triclinic C10H16Br3HgN (P-1, No. 2) was studied in r2SCAN+rVV10, where its electrons per atom (filled shells, C 2p) equals 3.0, its band centre from the valence band top (filled shells, C 2p) equals -4.45 eV, its electrons per atom (filled shells, Br 4p) equals 5.6 and its band centre from the valence band top (filled shells, Br 4p) equals -0.88 eV.
orthorhombic NaPaSSe2 (Cmcm, No. 63) was studied in r2SCAN+rVV10 shifted to the HSE06 gap, where its refractive index at 589 nm (along a) equals 3.31, its refractive index at 589 nm (along b) equals 2.77 and its refractive index at 589 nm (along c) equals 3.15.
Within r2SCAN, hexagonal CoGaTh (P-62m, No. 189) is found to have an interband ε2 (0.5 eV) of 101, an interband ε2 (0.75 eV) of 46, an interband ε2 (1 eV) of 38, an interband ε2 (1.25 eV) of 38, an interband ε2 (1.5 eV) of 32 and an interband ε2 (2 eV) of 24.
Ba2LaInSe4 (P2/m) was studied in r2SCAN+rVV10, where its bulk modulus equals 42 GPa.
rhombohedral P3SSe4Y8 (R-3m, No. 166) was studied in r2SCAN (remark: metallic, and in good metals electrons carry most of the heat), where its bulk over shear modulus equals 1.53, its longitudinal sound speed equals 5.57 km/s, its transverse sound speed equals 3.29 km/s, its mean sound speed equals 3.65 km/s, its Debye temperature equals 381 K and its minimum lattice thermal conductivity equals 0.83 W/(m K).
Within r2SCAN, the 119Sn Mössbauer resonance in trigonal FeLa6S14Sn2 (P3, No. 143) is found to have a mean isomer shift against CaSnO3 or SnO2 of 1.31 mm/s.
Within r2SCAN, tetragonal Cu2InTb2 (P4/mbm, No. 127) is found to have a shear modulus of 31.9 GPa, a Young's modulus of 84.2 GPa, a Poisson ratio of 0.32, a density of 8.84 g/cm³, a hydrostatic bulk modulus of 78.1 GPa and a universal anisotropy index of 0.36.
Ti2Ni9Ga (P4/mmm) was studied in r2SCAN, where its volume equals 11.3 Å³/atom.